Calculated properties

compound & system & theory & remark & ⁷¹Ga quadrupolar coupling constant C_Q [MHz] \\
\hline
amorphous InGaO_x (In/Ga = 1/5) & Ga atom (bonded to 4 O; 2.68 Å from the defect) at interstitial H (charge -1; as H on metal; nearest metals Ga at 1.5 Å, Ga at 2.7 Å, Ga at 2.9 Å, In at 3.2 Å and Ga at 3.3 Å) & LAK on r2SCAN geometries & such values missed their lab check; a learned potential made the glass; usually not the lowest form at this charge; includes a lasting rearrangement of the glass & -21.5 \\
amorphous GaZnO_x (Ga/Zn = 2/1) & Ga atom (bonded to 4 O; to 5 O without the defect; 2.37 Å from the defect) at an O vacancy (charge +2; the missing O was bonded to 3 Ga; nearest metals Ga at 2.3 Å, Ga at 2.4 Å, Ga at 2.7 Å, Zn at 2.9 Å and Ga at 3.1 Å) & HSE06 on r2SCAN geometries & such values missed their lab check; a learned potential made the glass; includes a lasting rearrangement of the glass & 13.9 \\
a-InGaZnO (In:Ga:Zn = 1:3:6) & Ga atom (bonded to 4 O; 3.24 Å from the defect) at an O vacancy (charge +2; the missing O was bonded to 2 Ga and 1 Zn; nearest metals Ga at 2.0 Å, Zn at 2.5 Å, Zn at 3.1 Å, Ga at 3.2 Å and Zn at 3.4 Å) & LAK on r2SCAN geometries & such values missed their lab check; a learned potential made the glass; includes a lasting rearrangement of the glass & 17.6 \\
amorphous In-Ga oxide (In:Ga = 3:1) & Ga atom (bonded to 5 O at 1.88 to 2.05 Å), defect-free, quenched sample 6 & r2SCAN with semicore states & such values missed their lab check; a learned potential made the glass; the sign means little, as η is near 1 & 21.2 \\
amorphous InGaO_x (In/Ga = 1/2) & Ga atom (bonded to 5 O; 3.41 Å from the defect) at an O vacancy holding one H (charge -1; as H on metal; the missing O was bonded to 3 Ga; nearest metals Ga at 1.6 Å, In at 2.2 Å, Ga at 2.3 Å, Ga at 2.9 Å and Ga at 3.4 Å) & HSE06 on r2SCAN geometries & such values missed their lab check; a learned potential made the glass; metals trap two of the electrons, and in HSE06 such forms are almost never as stable as charge +1 & 17.8 \\
a-InGaZnO (In:Ga:Zn = 1:4:1) & Ga atom (bonded to 5 O; 3.65 Å from the defect) at an O vacancy (charge 0; the missing O was bonded to 3 Ga; nearest metals Ga at 1.5 Å, Ga at 1.7 Å, Ga at 2.5 Å, Ga at 3.3 Å and Ga at 3.5 Å) & LAK on r2SCAN geometries & such values missed their lab check; a learned potential made the glass & -15.7 \\
a-InGaZnO (In:Ga:Zn = 2:3:1) & Ga atom (bonded to 6 O; to 5 O without the defect; 2.54 Å from the defect) at interstitial H (charge +1; as a hydroxyl; nearest metals Ga at 2.5 Å, Zn at 2.6 Å, Zn at 2.8 Å, In at 2.9 Å and In at 2.9 Å) & LAK on r2SCAN geometries & such values missed their lab check; a learned potential made the glass & -23.7 \\
amorphous form of Ga2O3 & Ga atom (bonded to 4 O; 3.11 Å from the defect) at an O vacancy (charge +2; the missing O was bonded to 4 Ga; nearest metals Ga at 2.1 Å, Ga at 2.1 Å, Ga at 2.3 Å, Ga at 2.4 Å and Ga at 3.1 Å) & HSE06 on r2SCAN geometries & such values missed their lab check; a learned potential made the glass & 23.0 \\